monoclinic InGaV2O8 (P2) by SCAN+rVV10 (remark: doubtful: it includes the strain energy of another functional's geometry) -> mixing energy relative to InVO4 and GaVO4 in the P2/c structure 16.52 meV/atom
monoclinic In3GaV4O16 (C2) by HSE06 -> mixing energy relative to InVO4 and GaVO4 in the P2/c structure 10.80 meV/atom